With WC, we obtain for YScInN$_3$ (I4mm) (+2% biaxial strain parallel to (100), zero out-of-plane strain) (remark: doubtful) a mean electron mass of 0.29 electron masses.
With DFT (PBEsol), we obtain for BaCaSn$_2$O$_6$ (Fm-3m) a mean electron mass of 0.18 electron masses.
With DFT (r2SCAN), we obtain for GaPO$_4$ (I-4) (uniaxially strained by +1.2% along [110]) a mean electron mass of 0.55 electron masses.
Calculations on In2PAs (P3m1) with GLLB-SC yield a mean electron mass of 0.04 electron masses.
When SiO2 (amorphous) is measured, the electron mass is 0.5 m_e (film, tunnelling effective mass, thermally grown thin oxide, Fowler-Nordheim tunnelling). With DFT (PBE), we obtain for α-quartz SiO$_2$ a mean electron mass of 0.50 electron masses.
Calculations on InGa$_3$Se$_3$S (P3m1) (+2% biaxial strain parallel to (0001), zero out-of-plane strain) with rev-vdW-DF2 (remark: doubtful: the gap is so narrow that the bands may be inverted) yield a mean electron mass of 0.09 electron masses.
Calculations on La$_2$PbSnO$_6$ (R-3) with DFT (PBE) yield a mean electron mass of 0.98 electron masses.
With DFT (LDA), we obtain for NaAgCuF$_4$ (Pc) (remark: doubtful) a mean electron mass of 2.66 electron masses.
Calculations on ordered Mg$_{0.5}$Zn$_{0.5}$Te (P3m1) with DFT (PBE) yield a mean electron mass of 0.12 electron masses.
Calculations on PbCdSe$_2$ (R3m) with DFT (PBE) yield a mean electron mass of 0.27 electron masses.
With r2SCAN+rVV10, we obtain for Sn2SSe (Amm2) (on the lattice of Pb2SSe) a mean electron mass of 0.17 electron masses.
With DFT (PBE), we obtain for In$_2$ScAl$_2$N$_5$ (R3m) a mean electron mass of 0.19 electron masses.
With DFT (r2SCAN), we obtain for BaSrTi2O6 (Fm-3m) (+2.4% biaxial strain in the (001) plane) a mean electron mass of 0.66 electron masses.
With DFT (PBEsol), we obtain for Ga$_5$NP$_3$As (Imm2) a mean electron mass of 0.07 electron masses.
Experimentally, SiC (phase not stated) has an electron mass of 0.6 m_e. Calculations on SiC (P-6m2) with GFN1-xTB (tight binding) yield a mean electron mass of 0.84 electron masses.
Calculations on ordered Si$_{0.5}$Ge$_{0.5}$O$_2$ (Pmn2$_1$) with DFT (PBE) yield a mean electron mass of 0.35 electron masses.
In experiments on unstrained ZnO (hexagonal (C6v), P63mc), the electron mass is 0.28 m_e (single crystal). With DFT (PBEsol), we obtain for ZnO (F-43m) (-1.5% biaxial strain in the (111) plane) a mean electron mass of 0.12 electron masses.
With GFN1-xTB (tight binding), we obtain for ordered Si$_{2.5}$Ge$_{0.5}$N$_4$ (Pm) (biaxial ε$_∥$ = +3%, (001) plane) a mean electron mass of 1.04 electron masses.
Calculations on Ga$_5$AlP$_2$As$_4$ (R3) (2 GPa) with PBEsol+D3 yield a mean electron mass of 0.13 electron masses.
With PBE+D3(BJ), we obtain for WMoS2Se2 (Pm) (remark: doubtful) a mean electron mass of 0.57 electron masses.
With GLLB-SC, we obtain for SnGeSi$_8$C$_{10}$ (Pm) (applied [001]–[010] shear of +1.8%) a mean electron mass of 0.34 electron masses.
With DFT (LDA), we obtain for GeZr$_2$O$_6$ (C222) (using the GeTi$_2$O$_6$ cell parameters) a mean electron mass of 0.62 electron masses.
Calculations on Zn$_2$Hg$_2$S$_3$Se (Pmm2) (uniaxially strained by -1.6% along [100]) with DFT (PBE) (remark: doubtful: the gap is so narrow that the bands may be inverted) yield a mean electron mass of 0.04 electron masses.
Calculations on Zr$_2$Sn$_3$O$_{10}$ (Cmmm) with DFT (PBE) yield a mean electron mass of 0.38 electron masses.